DFT results

amorphous HfO2 substrate (OH coverage 6.7 nm⁻²) bearing the MoF5* and F* fragments of MoF6 in a relaxed configuration where Mo has pulled one O off the surface, reaction MoOF5* + H2 → MoHOF4* + HF, surface cell area 1.19 nm² | optB88-vdW//r2SCAN+rVV10 (remark: not checked against measurements; a higher saddle may lie on the way; an unconfirmed saddle; one patch of a glass that a learned potential made; the precursor's own reaction is doubtful) | activation barrier from the adsorbed state: 1.34 eV | transition-state energy relative to the separated reactants: 1.26 eV
amorphous Si3N4 with 4.3×10¹⁴ cm⁻² NH2 and 4.3×10¹⁴ cm⁻² NH, reaction Hacac → acac* + H* (by O-H scission, opening one of the surface's Si-N bonds; Hacac = acetylacetone (enol)), surface cell area 1.16 nm² | rev-vdW-DF2//r2SCAN+rVV10 (remark: r2SCAN+rVV10 missed its lab check on barriers; its edge-sharing tetrahedra may be unusually reactive; one patch of a glass that a learned potential made; the slab has a lower form) | activation barrier from the adsorbed state: 0.40 eV | transition-state energy relative to the separated reactants: -0.27 eV